According to DFT (r2SCAN), Na2Ta2(P2O7)3 (P63/m) has a hole mass (in the ab plane) of 4.4 m_e and a hole mass (along c) of 31 m_e. At the DFT (r2SCAN) level, MgZrCu2 (P63/mmc) shows an absorption of a small sphere in water (400 to 700 nm) of 18 μm²/μm³ and an absorption of a small sphere in water (700 to 1350 nm) of 7.2 μm²/μm³. According to DFT (r2SCAN), La2Pd4Zn3Ge (P-4m2) has an absorption of a small sphere in water (400 to 700 nm) of 23 μm²/μm³ and an absorption of a small sphere in water (700 to 1350 nm) of 5.0 μm²/μm³. At the hybrid DFT (HSE06) level, NaZnSiO3(OH) (P212121) shows a calculated band gap of 5.38 eV. According to DFT (r2SCAN), La2Pt2Ga (Cmmm) has a states at the Fermi level per eV per atom of its element (La 5d) of 0.83, a states at the Fermi level per eV per atom of its element (La 4f) of 0.087, a states at the Fermi level per eV per atom of its element (Pt 5d) of 0.15, a states at the Fermi level per eV per atom of its element (Ga 4s) of 0.021 and a states at the Fermi level per eV per atom of its element (Ga 4p) of 0.58. According to DFT (r2SCAN), CsZnBP2O8 (P-1) has an elastic constant (C24) of 3.6 GPa, an elastic constant (C25) of -2.2 GPa, an elastic constant (C26) of 5.6 GPa, an elastic constant (C34) of -12.5 GPa, an elastic constant (C35) of 7.5 GPa and an elastic constant (C36) of -6.6 GPa. At the r2SCAN shifted to the HSE06 gap level, Zn2MnPN4 (I-42m) shows a refractive index at long wavelengths of 2.86, an electronic permittivity of 8.15, a refractive index at 589 nm of 2.07, a birefringence at long wavelengths of 0.578, a birefringence at 589 nm of 1.130 and an onset of direct absorption at 1 per μm of 1.29 eV. According to DFT (r2SCAN), KNaCd3O4 (Cm) has a mean electron effective mass of 0.26 m_e. At the hybrid DFT (HSE06) level, Pd(NO3)2·2H2O (P21/c) shows a calculated band gap of 3.88 eV. According to DFT (r2SCAN), Mg3Pd4Ag (R-3m) (remark: elastically unstable) has a density of 8.01 g/cm³. At the DFT (r2SCAN) level, Sr2PdZn4Ga3 (P-4m2) shows a quadrupole coupling size (Pd) of 114 MHz and a highest NQR line (Pd) of 34.3 MHz. According to DFT (r2SCAN), HfZrO (P21/c) has a quadrupole coupling size (Zr) of 14.3 MHz, a highest NQR line (Zr) of 4.02 MHz, a field gradient Vzz (O) of -1.11 ×10²¹ V/m², a field gradient's asymmetry (O) of 0.72, a quadrupole coupling size (O) of 0.684 MHz and a highest NQR line (O) of 0.190 MHz. At the DFT (r2SCAN) level, Sr4Ga3Ge (Pmm2) shows a bulk modulus of 34 GPa. At the r2SCAN+rVV10 level, MgHgSe2 (Pna21) shows a bulk modulus of 51 GPa. At the DFT (r2SCAN) level, ZrIrZn (Cmcm) shows a colour CIELAB (L*) of 72, a colour CIELAB (a*) of 1, a colour CIELAB (b*) of 2 and a colour CIELAB (C*) of 3. According to r2SCAN+rVV10, ZrSbS4 (C2/m) has a states at the Fermi level of 0.32 per eV per atom.